DFT results

crystal & symmetry & case & functional & remark & highest power factor over relaxation time (600 K) [×10¹⁰ W/(m K² s)] & highest power factor over relaxation time (900 K) [×10¹⁰ W/(m K² s)] \\
\hline
BaY6Si3B6O24F2 & P3m1 & holes & HSE06 + spin-orbit coupling & The holes are so heavy that they may hop rather than move in bands, which the calculation assumes & 10 & 10 \\